Q: What does r2SCAN+rVV10 give for yttrium- and hydrogen-doped tetragonal HfO<sub>2</sub> (space group P42/nmc) with Y on 6.25% of the cation sites and H on 3.12% of the anion sites (stress-free, one quasi-random Hf30Y2O62H2 cell)?
A: The effective coordination number of H is 2.7 and the average bond distance of H to its bonded neighbors is 2.103 angstrom.